First-principles data

## monoclinic Ba<sub>2</sub>AgAuO<sub>4</sub> (space group C2/m)
PBEsol results
remark: doubtful
static permittivity: 19.4

## CaSc2HfO6 (space group R-3)
r2SCAN results
static permittivity: 14.7

## cubic Rb<sub>2</sub>PbCl<sub>6</sub> (rubidium hexachloroplumbate(IV)) (space group Fm-3m)
r2SCAN results
static permittivity: 7.5

## trigonal BaMgNa<sub>2</sub>V<sub>2</sub>O<sub>8</sub> (space group P-3)
PBEsol results
static permittivity: 14.1

## triclinic GaPOS<sub>3</sub> (space group P1), +2.4% axial strain in the [001] direction
r2SCAN results
static permittivity: 7.1

## orthorhombic MgLuAlO<sub>4</sub> (space group Imma), -1% axial strain in the [010] direction
PBEsol results
static permittivity: 12.4

## RbLiMoO4 (space group I-4)
PBEsol results
static permittivity: 6.0

## orthorhombic ordered Sr<sub>0.75</sub>Ca<sub>0.25</sub>S (space group Cmmm)
PBEsol results
static permittivity: 11.9

## rhombohedral MgHfO<sub>3</sub> (magnesium hafnate) (space group R-3)
r2SCAN results
static permittivity: 13.9

## cassiterite (tin(IV) oxide)
PBEsol results
remark: doubtful: two programs disagree under PBEsol
static permittivity: 12.5
observed: static permittivity = 14 (cassiterite, natural mineral grains)